Simulation summary

[revPBE0] M-fergusonite NbLuO₄, vanadium on the Nb site, sublattice concentration 1/4: theoretical largest gap near EF = 5.163 eV, theoretical energy of the lowest unoccupied state relative to the highest occupied state = 5.163 eV